## tetragonal Co2AuSe4 [I4_1/amd, no. 141]
optB88-vdW results
DOS within ~0.4 eV of EF: 0.450 states/eV per atom